DFT results

| formula | space group | case | functional | remark | result |
|---|---|---|---|---|---|
| monoclinic HfO2 | P21/c | In on Hf's site next to interstitial H | HSE06 | - | magnetic moment (q = +1) 1 Bohr magnetons; magnetic moment (q = 0) 0 Bohr magnetons; magnetic moment (q = -2) 0 Bohr magnetons |
| rutile titanium(IV) oxide | No. 136 | complex formed by a substitutional Ga impurity at the Ti site and a substitutional Nb impurity at the Ti site | HSE06 | sensitive to the host's soft mode | magnetic moment (q = +1) 1 Bohr magnetons; magnetic moment (q = 0) 0 Bohr magnetons; magnetic moment (q = -1) 1 Bohr magnetons |
| HfZrO4 | Pc | Si on Hf's site next to interstitial O, an ordered alloy | HSE06 | some electrons of Si_Hf–O_i(-4) may be the host's own; Si_Hf–O_i(-4) may not be converged | magnetic moment (q = -4) 0 Bohr magnetons |
| gallium mononitride | - | complex formed by a substitutional C impurity at the Ga site and a substitutional F impurity at the N site | HSE06 | - | magnetic moment (q = +3) 0 Bohr magnetons; magnetic moment (q = +2) 1 Bohr magnetons; magnetic moment (q = 0) 1 Bohr magnetons |